First-principles data

SrCaMgSbP (Cmc2$_1$, orthorhombic) / r2SCAN+rVV10 / shear modulus G 26.7 GPa / E-modulus 66.8 GPa / Poisson's ratio (μ) 0.25 / D$_{calc}$ 3.55 g/cm³ / bulk modulus B 44.1 GPa / A^U 0.35
TaPt$_6$Sn (P4/mmm, tetragonal) / r²SCAN / shear modulus G 69.7 GPa / E-modulus 190 GPa / Poisson's ratio (μ) 0.37 / D$_{calc}$ 19 g/cm³ / bulk modulus B 236 GPa / A^U 0.30
Ti$_3$N (P6$_3$22, hexagonal) / r²SCAN / shear modulus G 76.6 GPa / E-modulus 200 GPa / Poisson's ratio (μ) 0.30 / D$_{calc}$ 4.75 g/cm³ / bulk modulus B 169 GPa / A^U 0.22
BaGa (R-3m) / r2SCAN+rVV10 / shear modulus G 9.6 GPa / E-modulus 24.9 GPa / Poisson's ratio (μ) 0.30 / D$_{calc}$ 4.46 g/cm³ / bulk modulus B 19.6 GPa / A^U 15
Y$_2$Ge$_5$ (Pmmn, orthorhombic) / r²SCAN / shear modulus G 54.2 GPa / E-modulus 133 GPa / Poisson's ratio (μ) 0.22 / D$_{calc}$ 6.10 g/cm³ / bulk modulus B 79.3 GPa / A^U 0.23
Ca$_3$AgO$_4$ (Pm$\bar{3}$m, cubic) / r²SCAN / shear modulus G 69.6 GPa / E-modulus 175 GPa / Poisson's ratio (μ) 0.26 / D$_{calc}$ 4.54 g/cm³ / bulk modulus B 122 GPa / A^U 0.06
Cd$_4$ZnSe$_5$ (R3m, rhombohedral) / r2SCAN+rVV10 / shear modulus G 15.9 GPa / E-modulus 43.7 GPa / Poisson's ratio (μ) 0.37 / D$_{calc}$ 5.56 g/cm³ / bulk modulus B 55.7 GPa / A^U 1.2
CrMnRu$_2$ (Amm2, orthorhombic) / r²SCAN / shear modulus G 103 GPa / E-modulus 260 GPa / Poisson's ratio (μ) 0.26 / D$_{calc}$ 9.63 g/cm³ / bulk modulus B 181 GPa / A^U 0.53
Ca$_3$Cu$_8$Ag (R3m, rhombohedral) / r²SCAN / shear modulus G 25.5 GPa / E-modulus 69.2 GPa / Poisson's ratio (μ) 0.36 / D$_{calc}$ 6.37 g/cm³ / bulk modulus B 81.9 GPa / A^U 0.04
MgTe$_6$O$_{13}$ (R$\bar{3}$, rhombohedral) / r²SCAN / shear modulus G 35.1 GPa / E-modulus 84.3 GPa / Poisson's ratio (μ) 0.20 / D$_{calc}$ 5.76 g/cm³ / bulk modulus B 47.1 GPa / A^U 0.62
SrAl$_3$ (P6$_3$/mmc, hexagonal) / r²SCAN / shear modulus G 36.1 GPa / E-modulus 89.4 GPa / Poisson's ratio (μ) 0.24 / D$_{calc}$ 3.19 g/cm³ / bulk modulus B 56.5 GPa / A^U 0.02
monoclinic ordered In0.5Ga0.5AlO3 (C2/c) / r²SCAN / shear modulus G 66.0 GPa / E-modulus 168 GPa / Poisson's ratio (μ) 0.28 / D$_{calc}$ 4.79 g/cm³ / bulk modulus B 125 GPa / A^U 0.75